Computed values

formula; system; functional; remark; nearest O neighbour distance from the Ni solute [angstrom]; nearest Si neighbour distance from the Ni solute [angstrom]; nearest Ti neighbour distance from the Ni solute [angstrom]; Bader partial charge of the Ni impurity atom [e]; Voronoi volume of the Ni solute [Å3]
Ni_Si substitutional defect at the coherent heterointerface of C54 TiSi₂(001) and α-quartz SiO₂(0001) (O-terminated); energetically most stable site, solute density 1 per 0.59 nm², commensurate at 1:1 surface cells, rotated through 0.1°, SiO₂ lattice strained by -2.9% and -3.4%, axes labelled so a < b < c; DFT (r2SCAN); an idealized interface, with no sites tried inside the SiO2; 1.86; 2.16; 2.53; -0.20; 13.5